First-principles data

(2×1) Si(100) with one chlorine atom chemisorbed on each atom of the surface dimers, etch step (*Si)2(*SiCl)Si• + Cl2(g) → (*Si)2(*SiCl)SiCl + Cl(g) (the dangling bond taking Cl from Cl2), 1.18 nm² cell by HSE06-D3(BJ)//r²SCAN+rVV10 (remark: its k-points omit Γ, so the gap may be too wide) -> calculated band gap of the thin slab before the reaction step, including surface states 1.48 eV, highest occupied orbital energy of the initial slab on the absolute vacuum scale -6.32 eV, LUMO level of the slab before the etch step (E_vac = 0) -4.84 eV, calculated HOMO–LUMO gap of the thin slab after the step (including surface states, any gaseous product removed) 1.95 eV, E_HOMO of the reacted slab (E_vac = 0, any gas product removed) -6.55 eV, bottom of the slab's unoccupied states relative to vacuum at the end of the step, with any evolved gas removed -4.59 eV
AlN(10-10), with one OH on each top Al and one H on each top N, etch step *Al + *NH + HCl(g) + H2O(g) → *Al-Cl + *NH-H + H2O(g) (HCl splitting its H-Cl bond over Al and NH, with H2O as the proton's relay), 0.93 nm² cell by HSE06-D3(BJ)//r²SCAN+rVV10 (remark: the saddle covers only a later part of the step; the surface is metastable, as it has a lower form) -> calculated thin-slab band gap including surface states at the transition state 5.47 eV
Si(001)-(2×1):H, reaction CH3(g) + H* → CH4(g) (abstraction by a radical) at a surface Ge atom next to Ge, 2.36 nm² cell by HSE06-D3(BJ)//r²SCAN+rVV10 (remark: its k-points omit Γ, so the gap may be too wide) -> calculated thin-slab band gap including surface states before the reaction 2.42 eV, top of the slab's occupied states referenced to vacuum before the step -5.62 eV, vacuum-aligned lowest empty level of the slab before the surface reaction -3.20 eV, calculated band gap of the thin slab at the transition state (surface states included) 2.41 eV, calculated post-reaction bandgap of the thin slab with surface states included and any volatile product desorbed 1.38 eV, post-reaction HOMO level of the slab relative to E_vac (any gaseous by-product removed) -5.30 eV
bare β-Si3N4(0001), reaction Ti(NMe2)3* → Ti(NMe2)2* + NMe2* (further dissociation; following Ti(NMe2)4 → Ti(NMe2)3* + NMe2*; the grafted Ti is bonded to three N of the surface), 1.50 nm² cell by HSE06-D3(BJ)//r²SCAN+rVV10 (remark: the saddle may be that of another motion) -> calculated band gap of the thin slab at the transition state (surface states included) 2.08 eV
clean a-Al2O3 surface, etch step CCl4(g) → CCl3 (near the surface, with no covalent bond to it) + Cl (on 1 Al), with the surface's Al-O formed, where the CCl3 is held as a cation (CCl4 breaking its C-Cl bond), 1.11 nm² cell by r²SCAN+rVV10 (remark: one patch of a glass that a learned potential made) -> calculated band gap of the thin slab before the reaction step, including surface states 4.30 eV, calculated thin-slab band gap including surface states at the transition state 1.27 eV, calculated thin-slab band gap including surface states with the products adsorbed 0.83 eV
NH2/OH/NH-terminated a-Si2N2O (1.7, 3.4 and 3.4 groups/nm², respectively), etch step (*NH)(*O)SiF2 + HF(g) → (*NH)SiF3 + *OH (HF breaking the Si-O back bond; once the site has reacted with 1 HF), at the Si that starts bonded to F at 1.58, F at 1.60, O at 1.62 and N at 1.68 Å, whose 1.62 Å bond breaks, 1.18 nm² cell by HSE06-D3(BJ)//r²SCAN+rVV10 (remark: its edge-sharing tetrahedra may be unusually reactive; one patch of a glass that a learned potential made; one site of one small amorphous model; the surface is metastable, as it has a lower form) -> calculated thin-slab band gap including surface states with the products adsorbed 5.25 eV
Ge(110), with one H on each top Ge atom, etch step (*Ge)(*GeH)2GeH + HF(g) + H2O(g) → (*GeH)2GeHF + *GeH + H2O(g) (HF breaking the Ge-Ge back bond, with H2O as the proton's relay), 1.36 nm² cell by HSE06-D3(BJ)//r²SCAN+rVV10 (remark: its k-points omit Γ, so the gap may be too wide) -> calculated band gap of the thin slab before the reaction step, including surface states 2.47 eV, highest occupied orbital energy of the initial slab on the absolute vacuum scale -5.15 eV, LUMO level of the slab before the etch step (E_vac = 0) -2.68 eV, calculated HOMO–LUMO gap of the thin slab after the step (including surface states, any gaseous product removed) 2.48 eV, E_HOMO of the reacted slab (E_vac = 0, any gas product removed) -5.30 eV, bottom of the slab's unoccupied states relative to vacuum at the end of the step, with any evolved gas removed -2.82 eV
α-cristobalite SiO2(101) with a single-silanol density of 4.9 nm⁻², reaction O-Ge(OMe)3* + Te(SiMe3)2 → O-Ge(OMe)2(Te(SiMe3))* + SiMe3(OMe) (ligand swap with a co-reactant; following O-H* + Ge(OMe)4 → O-Ge(OMe)3* + MeOH; the grafted Ge is bonded to one O of the surface), 1.63 nm² cell by r²SCAN+rVV10 -> calculated thin-slab band gap including surface states before the reaction 5.94 eV, calculated band gap of the thin slab at the transition state (surface states included) 3.95 eV, calculated post-reaction bandgap of the thin slab with surface states included and any volatile product desorbed 3.92 eV
bare monoclinic HfO2(-111), reaction AlMe2Cl → AlMeCl* + Me* (dissociative adsorption), 1.31 nm² cell by HSE06-D3(BJ)//r²SCAN+rVV10 (remark: other bonds change too) -> calculated band gap of the thin slab at the transition state (surface states included) 4.59 eV, calculated band gap of the thin slab with adsorbed products (surface states included) 4.25 eV
clean a-InGaZnO4 surface, etch step *InCl + HCl(g) → *InCl-Cl + H (on 1 O) (HCl splitting its H-Cl bond; once the site has reacted with 1 HCl), at a site with one In that starts bonded to O at 1.96, O at 2.01, O at 2.13 and O at 2.22 Å, 1.16 nm² cell by HSE06-D3(BJ)//r²SCAN+rVV10 (remark: one patch of a glass that a learned potential made; the reference surface relaxed to a lower form; the site starts with other ligands than the equation's) -> calculated band gap of the thin slab before the reaction step, including surface states 2.87 eV, highest occupied orbital energy of the initial slab on the absolute vacuum scale -7.83 eV, LUMO level of the slab before the etch step (E_vac = 0) -4.96 eV, calculated thin-slab band gap including surface states with the products adsorbed 2.76 eV
bare MgO(100), etch step ClF3(g) → ClF2 (on 2 Mg and 1 O) + F (on 2 Mg) (ClF3 breaking its Cl-F bond), 1.41 nm² cell by HSE06-D3(BJ)//r²SCAN+rVV10 -> calculated band gap of the thin slab before the reaction step, including surface states 4.86 eV, highest occupied orbital energy of the initial slab on the absolute vacuum scale -6.12 eV, LUMO level of the slab before the etch step (E_vac = 0) -1.26 eV